{"formula": "Si(110)–SiO2 interface", "case": "Si atom (bonded to 3 Si at 2.37 to 2.53 Å; 2.0 Å from the defect's centre; 3.0 Å into the Si from the interface) at a Si vacancy (charge 0; 4.8 Å into the Si from the interface) in a stack", "xc": "HSE06 ΔSCF", "remark": "atoms' shifts narrowly missed their lab check; one small model of the interface; the frozen core made Si's shifts 12% too large in test molecules", "core-level Si 2p binding-energy shift (relative to the same atom without the defect) [eV]": 0.26}